First-principles data

intermetallic MgNi2In4 in R-3m, no. 166
functional: r2SCAN
wavelength (dip in reflectance): 570 nm
reflectance (dip in reflectance): 53 %